When Mo on Hf's site in monoclinic HfO2 [P21/c] (net spin 2 μB at charge 0 and 3 μB at charge -1) is calculated with r²SCAN (remark: the host also self-traps holes; from an extrapolated curve; such barriers missed their lab check, and real ones can be far lower), the classical capture barrier from the configuration-coordinate curves (hole capture at charge -1) is 1.20 eV.